Computed values

| Compound | Space group | Case | Theory | Result |
|---|---|---|---|---|
| K₂HgP₂O₇ | C2/c | - | HSE06 | theoretical minimum vertical gap between the valence and conduction bands 4.26 eV |
| BaHg3 | P63/mmc | - | r2SCAN | formation energy from the elements -0.49 eV per atom |
| Au₂SbP₂ | C2/m | - | r2SCAN | D_calc 8.91 g cm⁻³; energy relative to the most stable decomposition products -4 meV per atom; atomization energy per atom 3.37 eV per atom; DOS at EF 0.02 per eV per atom |
| Ag₃CuBr₄ | Pm3̄m | - | r2SCAN+rVV10 | hole effective mass in the heaviest direction 1.18 m0; VB1–VB2 splitting at the VBM 0.00 eV; closest approach in energy of the next band to the lowest conduction band in the vicinity of the CBM 0.56 eV; closest approach in energy of the top valence band to the next lower band around the VBM 0.00 eV; largest effective mass of either carrier type along any direction 1.18 m0; max(m*_DOS,e, m*_DOS,h) 3.74 m0 |
| Nowotny–Juza LiCdAs | - | - | r2SCAN+rVV10 | formation energy from the elements -0.57 eV per atom |
| GaSbO₃ | R3m | - | r2SCAN | ε∞ 4.68 |
| MoO₃ | P31c | - | r2SCAN | hydrostatic piezoelectric coefficient dh 31.2 pC/N; minimum principal strain per unit electric field along the polar axis -12.5 pC/N; largest shear piezoelectric strain constant 73.0 pC/N; highest piezoelectric coupling k² for thickness-shear vibration 58.0 % |
| A15 Mo3Pt | Pm-3n | - | r2SCAN | hyperbolic window width ΔE 0.00 eV; chroma C* 2; CIE 1976 lightness (L*) 87; redness (a*) -1; b* component in CIE L*a*b* color space 2; minimum ħω_p over polarizations 4.79 eV |
| BiTaO4 | P-1 | temperature: 300 | r2SCAN | largest principal value of the r2SCAN BTE lattice thermal conductivity tensor at 300 K 2.51 W m-1 K-1; Tr(κL)/3 of the isotopically pure material at 300 K (BTE, r2SCAN functional) 2.12 W m-1 K-1; 4ph scattering rate Γ_4ph normalised by the total rate for heat-carrying modes at 300 K (BTE with r2SCAN force constants) 11 %; phonon mean-free-path at a normalised accumulated thermal conductivity of 0.5 at 300 K (Peierls–Boltzmann equation, r²SCAN) 9.3 nm |
| CrTh₂N₃ | Immm | - | r2SCAN+rVV10 | magnetization M 0.00 Bohr magnetons per atom |
| Sb₂As₂Se₅I₂ | P2 | - | r2SCAN+rVV10 | magnetization M 0.00 Bohr magnetons per atom |
| SrZnOTe | R3m | - | r2SCAN | formation energy from the elements -1.83 eV per atom |